Simulation summary

aqueous [SnCl2(H2O)], trigonal pyramidal, singlet
functional: B3LYP-D4/C-PCM with 12 explicit outer waters
Sn–Cl bond length (avg.): 2.561 Å
⟨r(Sn–OH2)⟩: 2.235 Å
number of H-bonds donated by the solute to the outer waters: 2
total number of HBs accepted from the outer solvating waters: 3